We ran optB86b-vdW on r2SCAN geometries on Cd on Rh's site in RhAl (space group Pm-3m) (remark: not checked against measurements; may not be converged with the cell's size) and found that its solution energy (against bulk Cd and bulk Rh) is 3.70 eV.

When H trapped at a vacancy of Si in CoSi (space group P213) (H next to 3 Co, including the vacancy's formation, H taken from H2 gas, removed Si referred to the pure element) is calculated with r2SCAN (remark: not checked against measurements), the solution energy (without zero-point energy) is 2.23 eV and the solution energy (with zero-point energy) is 2.29 eV.

When the Sb_Si defect in titanium silicide (TiSi2) (space group Fddd, orthorhombic) (chemical potentials bounded by the elemental phases or spontaneous vacancy formation, competing compounds not considered) is calculated with optB86b-vdW on r2SCAN geometries (remark: not checked against measurements), the solution energy (Ti-rich, Sb from bulk Sb) is 0.23 eV and the solution energy (Si-rich, Sb from bulk Sb) is 1.06 eV.

We ran r2SCAN+rVV10 on r2SCAN geometries on a single interstitial Rh atom in a-TiSi2O6 (defect charge -1, E_F at mid-gap, mean over cells (lowest-energy site in each)) (remark: not checked against measurements; a learned potential made the glass) and found that its solution energy (against bulk Rh) is 3.92 eV and its solution energy (against a free Rh atom) is -1.86 eV.

We ran RPBE on r2SCAN geometries on a potassium atom occupying a titanium lattice site in Ti2CN (space group No. 141) (alloy with an ordered atomic arrangement) (remark: not checked against measurements) and found that its solution energy (against bulk K and bulk Ti) is 8.82 eV.

We ran r2SCAN on Pd on Ta's site in TaSi2 (space group P6222) (remark: not checked against measurements) and found that its solution energy (against bulk Pd and bulk Ta) is 2.15 eV.

When the Au_i defect in zirconium silicide (ZrSi2) (space group Cmcm, orthorhombic) is calculated with PBEsol on r2SCAN geometries (remark: not checked against measurements), the solution energy (against bulk Au) is 1.92 eV.

When the Re_Ta defect in tantalum carbide (Ta2C) (space group P-3m1, trigonal) (chemical potentials bounded by the elemental phases or spontaneous vacancy formation, competing compounds not considered) is calculated with RPBE on r2SCAN geometries (remark: not checked against measurements), the solution energy (Ta-rich, Re from bulk Re) is 1.20 eV and the solution energy (C-rich, Re from bulk Re) is 0.21 eV.

When the bound B–vacancy pair, with the vacancy on the O site, in iridium oxide (IrO2) (space group P42/mnm, tetragonal) (B next to 3 O, host Ir displaced off the lattice sites, including the vacancy's formation, B taken from α-rhombohedral B, removed O referred to the pure element) is calculated with RPBE on rescaled r2SCAN geometries (remark: not checked against measurements), the solution energy (without zero-point energy) is 1.97 eV.

When the Na_Ru defect in ruthenium silicide (RuSi) (space group Pm-3m, cubic) is calculated with PBEsol on r2SCAN geometries (remark: not checked against measurements), the solution energy (against bulk Na and bulk Ru) is 4.14 eV.

When a single interstitial In atom in a-ZrB2 (initial guess: largest voids, structure relaxed, mean across sites) is calculated with RPBE on r2SCAN geometries (remark: not checked against measurements; a learned potential made the glass), the solution energy (against bulk In) is 2.10 eV.

When the Ga_Ni defect in nickel silicide (Ni3Si) (space group Pm-3m, cubic) is calculated with PBEsol on r2SCAN geometries (remark: not checked against measurements), the solution energy (against bulk Ga and bulk Ni) is 0.16 eV.

We ran PBE0-D3(BJ) on r2SCAN+rVV10 geometries on one Xe atom in amorphous SiBCN with 8% H (modelled as Si28B24N54C8H10) (at one cell's lowest site, centred 2.94 Å from the nearest atom of the undisturbed glass, closest contact Xe to H 2.95 Å) (remark: not checked against measurements; the glass is a bond-switching model) and found that its solution energy (from the free gas, negative if bound) is -0.59 eV.

When the C_i defect in titanium silicide (Ti5Si3) (space group P63/mcm, hexagonal) (preferred site, C with 6 Ti nearest neighbors, CH4 as C source and H2 as by-product) is calculated with r2SCAN+rVV10 on rescaled r2SCAN geometries (remark: not checked against measurements), the solution energy (without zero-point energy) is -0.84 eV and the solution energy (with zero-point energy from r2SCAN) is -1.41 eV.

We ran r2SCAN on the Rh_Ti defect in titanium nitride (TiN) (space group Fm-3m, cubic) (remark: not checked against measurements) and found that its solution energy (against bulk Rh and bulk Ti) is 5.73 eV.

When the N_i defect in NbAl3 intermetallic (space group I4/mmm, tetragonal) (most favorable position, N surrounded by 5 Al and 1 Nb atoms, supplied by NH3 decomposition with H2 evolution) is calculated with r2SCAN+rVV10 on rescaled r2SCAN geometries (remark: not checked against measurements), the solution energy (without zero-point energy) is 1.58 eV and the solution energy (with zero-point energy from r2SCAN) is 1.15 eV.

We ran PBEsol on rescaled r2SCAN geometries on the bound Br–vacancy pair, with the vacancy on the Si site, in nickel silicide (Ni2Si) (space group Pnma, orthorhombic) (Br coordinated by 10 Ni, vacancy formation energy included, Br referenced to Br2 gas and removed Si to elemental Si) (remark: not checked against measurements) and found that its solution energy (without zero-point energy) is 4.20 eV and its solution energy (with zero-point energy from r2SCAN) is 4.22 eV.

When one HF molecule in BSG dielectric containing four boron atoms per 15 silicon atoms (represented by Si30B8O72) (lowest-energy interstitial site of one cell, centre 2.7 Å from the nearest pristine host atom, shortest contact with the host H···O 1.73 Å) is calculated with PBE0-D3(BJ) on r2SCAN+rVV10 geometries (remark: not checked against measurements; the glass is a bond-switching model), the solution energy (from the free gas, negative if bound) is -0.46 eV.

When the Y_i defect in tungsten nitride (WN) (space group Pm-3m, cubic) is calculated with RPBE on r2SCAN geometries (remark: not checked against measurements), the solution energy (against bulk Y) is 0.69 eV.

When the N_i defect in Au (space group Fm-3m, cubic) (preferred site, N with 4 Au nearest neighbors, NH3 as N source and H2 as by-product) is calculated with r2SCAN+rVV10 on rescaled r2SCAN geometries (remark: the same calculation in r2SCAN missed its lab check on heats of solution), the solution energy (without zero-point energy) is 4.78 eV and the solution energy (with zero-point energy from r2SCAN) is 4.35 eV.

When one H2 molecule in MgAl2O4 glass (lowest-energy interstitial site of one cell, centre 2.34 Å from the nearest pristine host atom, shortest contact with the host H···O 2.23 Å) is calculated with PBE0-D3(BJ) on r2SCAN+rVV10 geometries (remark: not checked against measurements; a learned potential made the glass), the solution energy (from the free gas, negative if bound) is -0.12 eV.

When an extra Ni atom in borophosphosilicate glass with three B and two P to 14 Si (charge +2, Fermi level at mid-gap, mean over cells' lowest sites) is calculated with PBEsol on r2SCAN geometries (remark: not checked against measurements; the glass is a bond-switching model), the solution energy (against bulk Ni) is 4.26 eV and the solution energy (against a free Ni atom) is -1.20 eV.

We ran RPBE on r2SCAN geometries on the Sc_Ti defect in RuTi intermetallic (space group Pm-3m, cubic) (remark: not checked against measurements) and found that its solution energy (against bulk Sc and bulk Ti) is 0.28 eV.

We ran r2SCAN+rVV10 on r2SCAN geometries on an extra Co atom in amorphous La2O3 (charge +2, Fermi level at mid-gap, mean over cells' lowest sites) (remark: not checked against measurements; a learned potential made the glass; the glass settled further in some cells) and found that its solution energy (against bulk Co) is 0.49 eV and its solution energy (against a free Co atom) is -4.40 eV.

When one additional Y atom in an amorphous SiOₓ network with x = 1.5 (charge state 0, ground-state site in each structural model, averaged over models) is calculated with r2SCAN (remark: not checked against measurements; the glass is a bond-switching model), the solution energy (against bulk Y) is 0.31 eV and the solution energy (against a free Y atom) is -3.80 eV.

We ran RPBE on r2SCAN geometries on the Sb_Ti defect in titanium aluminum carbide (Ti2AlC) (space group P63/mmc, hexagonal) (remark: not checked against measurements) and found that its solution energy (against bulk Sb and bulk Ti) is 4.14 eV.

When the bound P–vacancy pair, with the vacancy on the Os site, in OsAl intermetallic (space group Pm-3m, cubic) (P coordinated by 7 Os and 4 Al, one Al displaced from its site onto the Os sublattice, vacancy formation energy included, P from PH3 with H2 as by-product, removed Os referenced to elemental Os) is calculated with r2SCAN (remark: not checked against measurements), the solution energy (without zero-point energy) is 0.39 eV and the solution energy (with zero-point energy) is 0.20 eV.

When the La_Ta defect in tantalum nitride (Ta4N3) (space group I4/mmm, tetragonal) (ordered-vacancy NaCl-type structure, most stable of the symmetry-inequivalent sites) is calculated with RPBE on r2SCAN geometries (remark: not checked against measurements), the solution energy (against bulk La and bulk Ta) is 1.33 eV.

We ran optB86b-vdW on r2SCAN geometries on the Si_Al defect in IrAl intermetallic (space group Pm-3m, cubic) (remark: not checked against measurements) and found that its solution energy (against bulk Si and bulk Al) is 1.48 eV.

We ran r2SCAN on the Bi_W defect in tungsten carbide (W2C) (space group P-31m, trigonal) (remark: not checked against measurements) and found that its solution energy (against bulk Bi and bulk W) is 5.77 eV.

When the Fe_i defect in niobium silicide (NbSi2) (space group P6222, hexagonal) is calculated with r2SCAN (remark: not checked against measurements), the solution energy (against bulk Fe) is 1.81 eV.

We ran r2SCAN on the bound P–vacancy pair, with the vacancy on the Ta site, in tantalum nitride (Ta2N) (space group P-31m, trigonal) (P at Ta vacancy, 5 Ta and 1 N neighbours, host N displaced off lattice sites, vacancy formation included, P2 gas and elemental Ta references) (remark: not checked against measurements) and found that its solution energy (without zero-point energy) is 1.44 eV and its solution energy (with zero-point energy) is 1.48 eV.